Simulation summary

Formula, Space group, Functional, Heat of formation [eV atom⁻¹]
rhombohedral Ca2ZnSeO6, R-3, PBEsol, -1.92